First-principles data

At the PBEsol on r2SCAN+rVV10 geometries level, wurtzite AlN with O replacing N at the 180° domain wall on (10-10) (zigzag IDB* kept flat while moving past a defect of charge +1, one per 94 Å² of wall, crystal biaxially strained by +4% in the basal plane) (remark: not checked against measurements) shows a pristine-wall migration barrier for the same area of wall of 1.765 eV. According to r2SCAN+rVV10, Al substituting for Hf at the 180° domain wall on (100) in ferroelectric orthorhombic (Pca2_1) HfO2 (with the tetragonal pattern reversed and the polar layers in register, charge -1, defect at (0, 0, 0) of the non-polar parent's cell, one defect per 51 Å² of wall, wall moving with oxygen crossing the cation plane) (remark: not checked against measurements) has a pristine-wall migration barrier for the same area of wall of 0.097 eV. According to r2SCAN on r2SCAN+rVV10 geometries, La on the Zr sublattice paired with a missing O atom at the 180° ferroelectric domain wall on (010) in polar orthorhombic (Pca2₁) ZrO2 (defect complex of charge +1 at (0, 0, 0) and (0.25, -0.25, 0.25) in the paraelectric parent cell, 3-coordinated O site, one per 54 Å² of wall, tetragonal pattern unreversed, polar layers unshifted, oxygen staying within its cation tetrahedron as the wall advances) (remark: not checked against measurements) has a pristine-wall migration barrier for the same area of wall of 0.056 eV. According to PBEsol on r2SCAN+rVV10 geometries, a vacancy of O at the head-to-tail 90° domain wall on (011) in polar orthorhombic (Pca21) HfO2 (a twin that exchanges b and c, by the operation (a,c,b), charge 0, defect at (0.25, 0.75, 0.75) of the non-polar parent's cell, 3-fold O site, one defect per 74 Å² of wall, wall moving with oxygen staying in its cation tetrahedron) (remark: not checked against measurements) has a pristine-wall migration barrier for the same area of wall of 0.079 eV.